Simulation summary

DFT-r2SCAN gives KMgBiI6 (space group P312) (+1.5% biaxial strain in the (0001) plane) (remark: doubtful) a harmonic average of the effective mass of holes over crystal directions of 2.213 m0.